First-principles data

Q: What does DD-PBE0 on HSE06 geometries give for Li(Ga)-Li(i) in alpha-GaN (charge +1, spin 1, about Cs symmetry, nucleus: Ga with 4 N at 1.92 to 1.94 Å, 1.94 Å from the atom with the most spin, mean of 2 alike)?
A: The ⁶⁹Ga quadrupole coupling constant is 13.6 MHz and the spin density integrated over the atom's Voronoi cell is -0.006 electrons.

Task: estimate the PBEsol on HSE06 geometries result for Sr(Ga) in monoclinic Ga2O3 (charge 0, spin 1/2, on the Ga site with 6 O at a mean 2.00 Å, about C1 symmetry, nucleus: Ga with 6 O at 1.93 to 2.08 Å, 3.25 Å from the atom with the most spin) (remark: a lower, rearranged state exists).
Answer: ⁶⁹Ga quadrupole coupling constant 8.93 MHz and spin density integrated over the atom's Voronoi cell -0.002 electrons

Task: estimate the HSE06 result for Ga(Hf)-N(O) in HfZrO4 (Pc) (polar orthorhombic phase, Hf and Zr in alternate (001) planes, charge +1, spin 1/2, on the O site with 2 Hf and 1 Zr at a mean 2.11 Å, about C1 symmetry, nucleus: Ga with 4 O at 1.86 to 2.15 Å and 1 N at 1.92 Å, part of the defect, 1.92 Å from the atom with the most spin).
Answer: ⁶⁹Ga quadrupole coupling constant -43.7 MHz, EFG asymmetry parameter η 0.82, spin density integrated over the atom's Voronoi cell -0.005 electrons, Ns↑ − Ns↓ in the atom's PAW sphere -0.009 electrons, p-projected spin magnetization within the atom's PAW sphere -0.007 electrons and integrated d spin density inside the atomic PAW sphere 0.005 electrons